Calculated properties

crystal, symmetry, system, method, remark, result
GaAs, F-43m, "Cu on Ga's site at the As core of the Frank partial of vacancy type, Burgers vector 1/3⟨111⟩, line along ⟨110⟩, fault plane (111), lowest core structure found, one defect per 16.0 Å of line", HSE06 on r2SCAN geometries, the same calculation in r2SCAN missed its lab check in Si, binding energy to the dislocation (positive = attractive) at a Fermi level 0.26 eV above the VBM 1.70 eV; binding energy to the dislocation (positive = attractive) at a Fermi level 1.22 eV above the VBM 0.72 eV
Si, No. 227, "As substituting for Si at an undissociated 60° dislocation, Burgers vector 1/2⟨110⟩, line along ⟨110⟩, glide plane (111), core structure: glide set, with a 5/7 ring and its core atoms paired along the line, one defect per 15.4 Å of line", HSE06 on r2SCAN geometries, the same calculation in r2SCAN missed its lab check, "segregation energy to the dislocation for charge state +1, sign chosen so that positive means attraction 0.27 eV"
AlAs, No. 216, "Cu interstitial at the Al-core 90° Shockley partial dislocation, Burgers vector 1/6⟨112⟩, line along ⟨110⟩, glide plane (111), core structure: glide set, with the double-period reconstruction, one defect per 16.1 Å of line", HSE06 on r2SCAN geometries, "the same calculation in r2SCAN missed its lab check in Si; includes the potential of a charged line, which depends on the cell", binding energy to the dislocation (positive = attractive) at a Fermi level 0.94 eV above the VBM 0.92 eV; binding energy to the dislocation (positive = attractive) at a Fermi level 1.68 eV above the VBM 0.92 eV
Zr, No. 194, "chromium on the zirconium site at the prism-plane a-type edge dislocation, Burgers vector b = 1/3⟨11-20⟩, dislocation line ∥ [0001], glide plane (11̄00), defect spacing along the line 10.2 Å", PBEsol, the same calculation in r2SCAN missed its lab check in other metals, "defect–dislocation interaction energy, with attraction counted as positive 0.65 eV"
SiC, No. 216, "F interstitial at the Si-core 90° Shockley partial dislocation, Burgers vector 1/6⟨112⟩, line along ⟨110⟩, glide plane (111), core structure: glide set, with the double-period reconstruction, one defect per 12.3 Å of line", dielectric-dependent r2SCAN hybrid on r2SCAN geometries, the same calculation in r2SCAN missed its lab check in Si, "segregation energy to the dislocation for charge state +1, sign chosen so that positive means attraction 4.29 eV"
GaSb, No. 216, "germanium on the antimony sublattice at the Ga-core 30° Shockley partial dislocation, Burgers vector 1/6⟨112⟩, line along ⟨110⟩, glide plane (111), core structure: glide set, with its core atoms paired along the line, one defect per 17.3 Å of line", HSE06 on r2SCAN geometries, "the same calculation in r2SCAN missed its lab check in Si; includes the potential of a charged line, which depends on the cell; an electronic state is unsure", binding energy to the dislocation (positive = attractive) at a Fermi level 0.1 eV above the VBM -0.03 eV; binding energy to the dislocation (positive = attractive) at a Fermi level 0.69 eV above the VBM -0.05 eV
Ta, No. 229, "Ta vacancy at the 1/2⟨111⟩ edge dislocation line, b = 1/2⟨111⟩, line direction ⟨112⟩, slip plane (110), defect spacing of 8.0 Å along the line", r2SCAN on PBEsol geometries, this method missed its lab check, "defect–dislocation interaction energy, with attraction counted as positive 1.96 eV"
GaN, P63mc, "Sc on Ga's site at the perfect basal screw dislocation, Burgers vector 1/3⟨11-20⟩, line along ⟨11-20⟩, core structure: shuffle set, in the middle of a six-membered ring, one defect per 12.7 Å of line", dielectric-dependent r2SCAN hybrid on r2SCAN geometries, the same calculation in r2SCAN missed its lab check in Si, "segregation energy to the dislocation for charge state 0, sign chosen so that positive means attraction 1.04 eV"
ZnSe, No. 216, "Cu interstitial at the Se-core 30° Shockley partial dislocation, Burgers vector 1/6⟨112⟩, line direction ⟨110⟩, glide plane (111), lowest-energy core found, one defect per 16.0 Å of line", HSE06 on r2SCAN geometries, "the same calculation in r2SCAN missed its lab check in Si; includes the potential of a charged line, which depends on the cell", binding energy to the dislocation (positive = attractive) at a Fermi level 1.03 eV above the VBM 1.53 eV; binding energy to the dislocation (positive = attractive) at a Fermi level 2.31 eV above the VBM 1.53 eV
InP, No. 216, "Sb_P substitutional defect at a 30° Shockley partial with P core, Burgers vector 1/6⟨112⟩, line along ⟨110⟩, glide plane (111), core structure: glide set, with its core atoms paired along the line, one defect per 16.7 Å of line", dielectric-dependent r2SCAN hybrid on r2SCAN geometries, the same calculation in r2SCAN missed its lab check in Si, "segregation energy to the dislocation for charge state 0, sign chosen so that positive means attraction 0.28 eV"
BAs, F-43m, "Cd on B's site at the As core of the 30° Shockley partial, Burgers vector 1/6⟨112⟩, line along ⟨110⟩, glide plane (111), core structure: glide set, with its core atoms paired along the line, one defect per 13.5 Å of line", dielectric-dependent r2SCAN hybrid on r2SCAN geometries, "the same calculation in r2SCAN missed its lab check in Si; includes the potential of a charged line, which depends on the cell", "segregation energy to the dislocation for charge state -1, sign chosen so that positive means attraction 1.65 eV"
Nb, No. 229, "substitutional S on the Nb site at the 1/2⟨111⟩ edge dislocation, b = 1/2⟨111⟩, line direction ⟨112⟩, slip plane (110), defect spacing of 8.0 Å along the line", r2SCAN on PBEsol geometries, this method missed its lab check in other metals, "defect–dislocation interaction energy, with attraction counted as positive 1.32 eV"